DFT results

Compound; Symmetry; Theory; net spin moment [μ_B/atom]
Li3NbO4; Pmn21; DFT (PBEsol); 0.0